r²SCAN+rVV10 run on Na5Cu3Au2O10 (space group C2/m) finished: density = 5.95 g/cc, formation energy with respect to competing phases = 14 meV per atom, cohesive energy per atom = 3.78 eV per atom
r2SCAN meta-GGA run on monoclinic Rb3LiS2 (space group P2_1/m) finished: density = 2.95 g/cc, cohesive energy per atom = 2.88 eV per atom
r2SCAN meta-GGA run on hexagonal Ti3Fe3Ge2Si (space group P-62m) finished: density = 6.53 g/cc, formation energy with respect to competing phases = -9 meV per atom, cohesive energy per atom = 5.06 eV per atom, D(EF) = 0.45 per eV per atom
r²SCAN+rVV10 run on orthorhombic Ba5In4Te4S7 (space group Imm2) finished: density = 4.94 g/cc, formation energy with respect to competing phases = 2 meV per atom, cohesive energy per atom = 4.23 eV per atom
r2SCAN meta-GGA run on orthorhombic HoMnC2 (space group Amm2) finished: density = 8.10 g/cc, formation energy with respect to competing phases = -13 meV per atom, D(EF) = 0.31 per eV per atom
r²SCAN+rVV10 run on tetragonal KCr2P2 (space group I4/mmm) finished: density = 3.29 g/cc, cohesive energy per atom = 3.63 eV per atom, D(EF) = 0.31 per eV per atom
r²SCAN+rVV10 run on dittmarite-type KNiPO4·H2O finished: density = 3.34 g/cc, formation energy with respect to competing phases = -18 meV per atom, cohesive energy per atom = 4.69 eV per atom
r2SCAN meta-GGA run on rhombohedral Y2FeAl3 (space group R-3m) finished: density = 4.48 g/cc, formation energy with respect to competing phases = 25 meV per atom, cohesive energy per atom = 4.37 eV per atom, D(EF) = 0.77 per eV per atom
r2SCAN meta-GGA run on orthoferrite TmFeO3 finished: density = 8.32 g/cc, formation energy with respect to competing phases = -16 meV per atom; vs observed: density 8.155 g/cm³ (single crystal, X-ray density, X-ray diffraction)
r2SCAN meta-GGA run on trigonal Ti2MnCo2Sb3 (space group P3_1) finished: density = 7.13 g/cc, cohesive energy per atom = 4.11 eV per atom, D(EF) = 0.376 per eV per atom
r2SCAN meta-GGA run on CaSn2 (space group P-3m1) finished: density = 5.05 g/cc, cohesive energy per atom = 3.36 eV per atom, D(EF) = 0.11 per eV per atom
r2SCAN meta-GGA run on orthorhombic RbPO2F2 (rubidium difluorophosphate) (space group Pnma) finished: density = 3.08 g/cc, formation energy with respect to competing phases = -1 meV per atom, cohesive energy per atom = 4.64 eV per atom
r²SCAN+rVV10 run on orthorhombic KAg2BS3 (space group Imm2) finished: density = 4.14 g/cc, formation energy with respect to competing phases = 48 meV per atom, cohesive energy per atom = 3.84 eV per atom
GGA-PBEsol run on monoclinic OsO2 (osmium dioxide) (space group C2/m) finished: density = 11.86 g/cc, D(EF) = 0.71 per eV per atom; vs observed: OsO2 (rutile, P42/mnm): density 11.38 g/cm³ (directly measured density)
r2SCAN meta-GGA run on tetragonal NaEuIr4P4 (space group P4/mmm) finished: density = 10.46 g/cc, cohesive energy per atom = 5.30 eV per atom, D(EF) = 0.32 per eV per atom
r2SCAN meta-GGA run on orthorhombic K2Mn3FeSb4 (space group Cmme) finished: density = 4.75 g/cc, cohesive energy per atom = 2.96 eV per atom, D(EF) = 0.35 per eV per atom
r2SCAN meta-GGA run on monoclinic Li9Sm2Tl5 (space group C2) finished: density = 6.99 g/cc, formation energy with respect to competing phases = 35 meV per atom, D(EF) = 0.36 per eV per atom
r²SCAN+rVV10 run on BaCa2Cl6 (space group C2/c) finished: density = 2.92 g/cc, formation energy with respect to competing phases = 57 meV per atom, cohesive energy per atom = 4.44 eV per atom
r²SCAN+rVV10 run on Cs2AuNb2Cl5 (space group I4/mmm) finished: density = 5.18 g/cc, formation energy with respect to competing phases = 390 meV per atom, cohesive energy per atom = 3.84 eV per atom, D(EF) = 0.31 per eV per atom
r²SCAN+rVV10 run on LaTaON2 (space group I212121) finished: density = 9.18 g/cc, formation energy with respect to competing phases = 24 meV per atom, cohesive energy per atom = 7.30 eV per atom
GGA-PBE run on hexagonal DyPt2B (space group P6_222) finished: density = 14.21 g/cc, formation energy with respect to competing phases = -70 meV per atom, D(EF) = 0.22 per eV per atom
r2SCAN meta-GGA run on Gd2Pd4PtHg (space group Cmmm) finished: density = 12.95 g/cc, formation energy with respect to competing phases = -6 meV per atom, cohesive energy per atom = 4.65 eV per atom, D(EF) = 0.16 per eV per atom
r2SCAN meta-GGA run on LuIn4 (space group C2/m), no spin finished: density = 8.64 g/cc, cohesive energy per atom = 3.11 eV per atom, D(EF) = 0.36 per eV per atom
r²SCAN+rVV10 run on tetragonal Mn2CoH4Cl (space group I4mm) finished: density = 3.37 g/cc, cohesive energy per atom = 3.03 eV per atom